Computed values

When W_Ga near the a-Al<sub>2</sub>O<sub>3</sub>/a-InGa<sub>3</sub>Zn<sub>2</sub>O<sub>8</sub> interface (6.3 Å into the amorphous InGa3Zn2O8 from interface 1) is calculated with r²SCAN (remark: one site in one model; one charge is only metastable; the glass itself may hold the carrier; the same calculation in HSE06 missed its lab check), the transition level above valence band of amorphous InGa3Zn2O8 (+2/+1) is 2.37 eV.